First-principles data

MgCd2Se3 in P-3m1 | PBEsol (remark: doubtful: the gap is so narrow that the bands may be crossed or inverted) | computed minimum vertical band gap: 0.731 eV
δ-TaNO | r2SCAN | frequency of the lowest Γ-point optical mode (negative values denote imaginary frequencies): 99.43 1/cm | average ε∞: 6.691 | n_avg (long-wavelength limit, mean over directions): 2.587